Calculations on an O atom (bonded to C, and to Si of the surface; accepting an H bond from O) of intact adsorbed acetylacetone (enol) on bare β-Si3N4(0001) (coverage 0.67 per nm²) with PBEsol ΔSCF on r2SCAN+rVV10 geometries (remark: not checked against measurements; the surface is metastable, as it has a lower form; at best metastable, as a reacted form is lower) yield a core-level O 1s binding-energy shift (relative to O bonded to C in gaseous Hacac) of 0.82 eV.
Calculations on a Hf atom (in Cl3H2HfO3Zr; bonded to 2 O and 3 Cl) of the adsorbed product of the step Zr-O-H* + HfCl4 → Zr-O-HfCl3* + HCl (earlier: ZrCl4 binds at O-H and loses Cl as HCl, then H2O replaces the grafted group's Cl with OH, releasing HCl (three times)) on α-cristobalite SiO₂(101) with 4.9 Q³ silanols/nm² (0.61 nm⁻² coverage) with r2SCAN+rVV10 (remark: the product may have lower forms) yield a shortest bond length Hf-O of 1.95 Å, a longest bond length Hf-O of 2.17 Å, a shortest bond length Hf-Cl of 2.32 Å, a longest bond length Hf-Cl of 2.41 Å and a height above the adsorbate-free surface's top heavy atom of 2.6 Å.
Calculations on TaCl5 adsorbed on hydroxylated anatase TiO2(001), with 4.7 terminal OH per nm² (coverage 0.78 per nm², intact) with r2SCAN+rVV10 (remark: the real surface's reconstruction is left out) yield a deformation energy of the surface of 0.46 eV, a deformation energy of the adsorbate of 0.62 eV, an interaction energy of the deformed adsorbate and surface of -2.65 eV, a nonlocal dispersion term of the adsorption energy of -0.46 eV, a zero-point energy change on adsorption of 0.02 eV and a highest harmonic wavenumber of the adsorbate of 392 cm-1.
With rev-vdW-DF2, we obtain for CH₃CHCHC(ads) on NiAl(110) with Al/Ni termination a net Bader charge on the adsorbate of -1.30 e, a work function change on adsorption (one adsorbate per 0.94 nm²) of -0.63 eV and a highest harmonic wavenumber of the adsorbate of 3012 cm-1.
With scalar-relativistic ωB97M-V, we obtain for a free pair of neutral zinc and yttrium atoms (spin treatment: unrestricted, state: lowest found) (remark: unlike r2SCAN's) a net number of unpaired spins (2.6 Å apart) of 1.
Calculations on NbF₃(ads) → NbF₂(ads) + F(ads) on Si-terminated NbSi₂(101̄2) with r2SCAN+rVV10//rev-vdW-DF2 (remark: this method puts whole depositions too far uphill; the surface itself rearranges) yield a reaction energy (each species adsorbed separately) of -0.22 eV.
Calculations on gaseous Au(CO) (name: carbonylgold) with B2GP-PLYP-D3(BJ)//ωB97X-D3(BJ) (remark: not checked against measurements) yield a vertical ionization energy of 7.97 eV, an adiabatic ionization energy of 7.57 eV, a vertical electron affinity of 1.41 eV, an adiabatic electron affinity of 1.68 eV and an anion vertical detachment energy of 2.19 eV.
Calculations on Se on O's site in alpha-Al2O3 [R-3c] (net spin 1 μB at charge +1 and 0 μB at charge 0) with DD-r2SCAN (remark: one charge is never the lowest (negative U)) yield a transition level above valence band (+1/0) of 3.32 eV and a transition level below conduction band (+1/0) of 6.83 eV.
Calculations on the gas-phase dissociation TiF2(NMe2)2⁻ → TiF2(NMe2)⁻ + NMe2 with ωB97M-V//ωB97X-D3(BJ) (remark: not checked against measurements; a ground state's spin is unsure) yield a dissociation energy at 0 K of 3.42 eV.
With r²SCAN, we obtain for an H on metal at an O vacancy holding two H (charge 0) in amorphous InGaZnO₄ with a low mass density of 5.53 g cm⁻³ (remark: such values missed their lab check, which had only other elements; a learned potential made the glass; some sites aren't minima in HSE06; some sites include a lasting rearrangement of the glass) a size of the quadrupole coupling C_Q of ²H (mean over 16 sites) of 0.067 MHz, a size of the quadrupole coupling C_Q of ²H (lowest of 16 sites) of 0.039 MHz, a size of the quadrupole coupling C_Q of ²H (highest of 16 sites) of 0.085 MHz, a scatter (1σ) of the size of the quadrupole coupling C_Q of ²H (over 16 sites) of 0.012 MHz, a size of the quadrupole coupling C_Q of ²H (mean over the 3 sites where it's bonded to 1 Ga and 1 Zn) of 0.079 MHz and a size of the quadrupole coupling C_Q of ²H (mean over the 3 sites where it's bonded to 1 In) of 0.066 MHz.
With transition-state theory on rev-vdW-DF2//r2SCAN+rVV10, we obtain for the reaction O-H* + HfCp2Me2 → O-Hf(C5H5)Me2* + CpH (HfCp2Me2 = bis(cyclopentadienyl)dimethylhafnium) at a full inhibitor layer of trimethoxy(propyl)silane (bound by Si(nPr)(OMe)3 + H* → SiC5H13O2* + CH4O; 2.5 per nm²) on a-HfO₂ (6.7 OH/nm²) (surface cell area 1.19 nm², p = 10 Pa) (remark: not checked against measurements; from a constrained structure, not a true saddle; one patch of a glass that a learned potential made; other bonds change too; the final products' energy is unknown; with estimated vibrations) a log10 of the net rate per site in s⁻¹, ignoring competing reactions (150 °C) of -44.8, a log10 of the net rate per site in s⁻¹, ignoring competing reactions (250 °C) of -36.8 and a log10 of the net rate per site in s⁻¹, ignoring competing reactions (350 °C) of -31.3.
With RPBE//rev-vdW-DF2, we obtain for Al(N(CH3)2)2Cl adsorbed on Al-terminated θ-CuAl2(001) (remark: the same calculation in rev-vdW-DF2 missed its lab check on binding energies) a harmonic free energy of adsorption at 10 Pa (200 °C) of 0.28 eV, a harmonic free energy of adsorption at 10 Pa (300 °C) of 0.60 eV and a harmonic free energy of adsorption at 10 Pa (400 °C) of 0.91 eV.
Calculations on the gas-phase reaction Te(NHtBu)2 → Te(NHtBu) + NHtBu with r2SCAN-D4//PBE0-D3(BJ) (remark: not checked against measurements) yield a bond dissociation enthalpy at 298 K of 184.2 kJ/mol.
With ωB97M-V//ωB97X-D3(BJ), we obtain for the gas-phase dissociative electron attachment e⁻ + Pt(allyl)2 → Pt(allyl) + allyl⁻ (remark: not checked against measurements) a thermochemical threshold energy at 0 K of 3.58 eV.
Calculations on W on B's site in zinc-blende BP [F-43m] (charge -1, no free-carrier scattering, 1e20 defects/cm³) with r2SCAN + T-matrix and Boltzmann transport (remark: this method missed its lab check on dopants that give free carriers) yield a mean phonon-defect scattering rate from the force-constant change alone (1.5 THz) of 0.083 ns⁻¹, a mean phonon-defect scattering rate from the force-constant change alone (2 THz) of 0.26 ns⁻¹, a mean phonon-defect scattering rate from the force-constant change alone (3 THz) of 1.4 ns⁻¹, a mean phonon-defect scattering rate from the force-constant change alone (4 THz) of 4.7 ns⁻¹, a mean phonon-defect scattering rate from the force-constant change alone (6 THz) of 71 ns⁻¹ and a mean phonon-defect scattering rate from the force-constant change alone (8 THz) of 180 ns⁻¹.
Calculations on the reaction Ir(SiH₃)(CO)₂(g) → Ir(CO)₂(g) + SiH₃(g) with PBE0-D3(BJ)//ωB97X-D3(BJ) (remark: not checked against measurements; includes a large, rough spin-orbit shift) yield a bond dissociation energy at 0 K of 2.81 eV.